formula & space group & case & method & result \\
\hline
Bi12TiO20 & I23 & Ti 2p core level, reference: titanium, in space group 194 & DFT-r2SCAN & VBM-referenced binding energy (BE) 454.28 eV; BE shift 0.48 eV; core-level binding energy shift due to initial-state effects -1.47 eV; screening correction to the initial-state core-level shift 1.94 eV \\
chalcopyrite AlInAs$_{2}$ & - & 3d core orbital of indium, reference: indium, in space group 139 & DFT-r2SCAN & VBM-referenced binding energy (BE) 443.82 eV; BE shift -0.08 eV; core-level binding energy shift due to initial-state effects -0.67 eV; screening correction to the initial-state core-level shift 0.59 eV \\
InS (indium monosulfide) & Pnnm, #58 & 3d core orbital of indium, reference: indium, in space group 139 & DFT-r2SCAN & VBM-referenced binding energy (BE) 443.79 eV; BE shift -0.11 eV; core-level binding energy shift due to initial-state effects -0.90 eV; screening correction to the initial-state core-level shift 0.79 eV \\
chalcopyrite-type CuPN$_{2}$ & - & 2p core orbital of copper, reference: copper, in space group 225 & DFT-r2SCAN & VBM-referenced binding energy (BE) 932.08 eV; BE shift -0.62 eV; core-level binding energy shift due to initial-state effects -2.12 eV; screening correction to the initial-state core-level shift 1.50 eV \\
cubic strontium titanium oxide & - & 2p3/2 core orbital of titanium & DFT-HSE06 & VBM-referenced binding energy (BE) 455.51 eV \\
CdCu$_{2}$GeSe$_{2}$S$_{2}$ & C2, #5 & 2p3/2 core orbital of sulfur & DFT-HSE06 & VBM-referenced binding energy (BE) 161.43 eV \\
Ga$_{7}$ScN$_{8}$ & Cm, #8 & 2p core orbital of scandium, reference: scandium, in space group 194 & DFT-r2SCAN & VBM-referenced binding energy (BE) 397.63 eV; BE shift -0.67 eV; core-level binding energy shift due to initial-state effects -2.81 eV; screening correction to the initial-state core-level shift 2.14 eV \\
La$_{2}$SiO$_{5}$ (lanthanum oxyorthosilicate) & P2$_{1}$/c, #14 & 2p core orbital of silicon, reference: silicon, in space group 227 & DFT-r2SCAN & VBM-referenced binding energy (BE) 98.90 eV; BE shift 0.11 eV; core-level binding energy shift due to initial-state effects -1.86 eV; screening correction to the initial-state core-level shift 1.97 eV \\